Crystal & System & Functional & Hirshfeld charge q(Sb) [e] & Hirshfeld charge on the terminal H atom bonded to the central Sb [e] & Least positive Hirshfeld charge on one ethylmethylamido ligand [e] & Most positive Hirshfeld charge on one ethylmethylamido ligand [e] & Sb Hirshfeld spin population & net Hirshfeld spin population at the lone H ligand of the central Sb \\
\hline
gaseous SbH(NEtMe)2⁺ & doublet, cation of: bis(ethylmethylamido)hydridoantimony & ωB97X-D3(BJ) & 0.52 & -0.03 & 0.05 & 0.46 & 0.04 & 0.03 \\